r2SCAN+U run on SrGdMnCrO6(1 0 0) slab (P21, #4) finished: surface formation energy = 1.4 J/m²